Calculated properties

Cu1 Hg1 In1 Te3(010) surface in #9 by r²SCAN+rVV10 => γ_surf 0.34 J/m2
Ge1 Te2(213) surface in #122 by DFT-r2SCAN => γ_surf 0.31 J/m2
Ti1 W8(301) surface in #139 by DFT-r2SCAN => γ_surf 3.43 J/m2
Li2HgBi in Fm-3m, (311) surface by r²SCAN+rVV10 => γ_surf 0.64 J/m2
Ag1 Mg3(0001) surface in #194 by DFT-r2SCAN => γ_surf 0.81 J/m2
Ge2 In2 Mg1(001) surface in #127 by r²SCAN+rVV10 => γ_surf 0.58 J/m2
Mg1 Pd2(210) surface in #62 by DFT-r2SCAN => γ_surf 1.35 J/m2
B1 Co4 Y1(11-22) surface in #191 by DFT-r2SCAN => γ_surf 2.08 J/m2
Ag2Au3Zn3 in Immm, (114) surface by DFT-PBEsol => γ_surf 0.98 J/m2
B6 Mg1 O18 Sr6 Zr1(10-11) surface in #148 by DFT-r2SCAN => γ_surf 1.03 J/m2
As3 Ga5 Te3(100) surface in #8 by r²SCAN+rVV10 => γ_surf 0.58 J/m2
Hf2 Sn1(210) surface in #62 by DFT-r2SCAN => γ_surf 1.52 J/m2
β-NiUO4(001) surface by r²SCAN+U => γ_surf 0.64 J/m2
Ge19Sb4I4 in P-43n, (110) surface by DFT-r2SCAN => γ_surf 0.54 J/m2
Ni1 O6 P2(100) surface in #15 by r²SCAN+U => γ_surf 0.91 J/m2
La2 O1 Sb1(110) surface in #129 by DFT-r2SCAN => γ_surf 0.76 J/m2